Computed values

PBEsol + non-self-consistent spin-orbit coupling on rescaled r2SCAN geometries run on RuAl (Pm-3m), free-standing 0.78 nm thick (111) film, 9 atomic layers, both faces Al-terminated, 300 K, current along [10-1] (remark: not checked against measurements) finished: ballistic electrical conductance per unit width with a rigid -0.2 eV shift of the Fermi level = 7.42 G₀/nm, ballistic electrical conductance per unit width with a rigid -0.1 eV shift of the Fermi level = 6.33 G₀/nm, ballistic electrical conductance per unit width with a rigid +0.1 eV shift of the Fermi level = 5.16 G₀/nm, ballistic electrical conductance per unit width with a rigid +0.2 eV shift of the Fermi level = 5.80 G₀/nm